DFT results

We ran SCAN on half-Heusler TiNiGe and found that its mean electron effective mass is 0.85 electron masses.

We ran r2SCAN on V3Mo3RhGa in R3 and found that its volume is 14 Å³ per atom.

We ran vdW-DF2 on Ag8Sn in I4/mmm and found that its formation energy is 0.0 eV per atom.

When ordered Sn0.5Ge0.5Te in P4/mmm is calculated with SCAN, the theoretical band gap is 0.0 eV.